Calculated properties

rocksalt NaBr by GGA-PBE -> direction-averaged optical dielectric constant 2.840, direction-averaged n(0) 1.685, extraordinary minus ordinary refractive index 0.000; vs observed: electronic permittivity 2.6 (NaCl structure, 290 K), refractive index 1.616 (at 2000 nm)
tetragonal LuAgOSe in I4_1md, tetragonal by MACE-MPA-0+D3(BJ) (machine-learned potential) -> softest optical mode frequency at q = 0 (negative if unstable) -152.8 cm^-1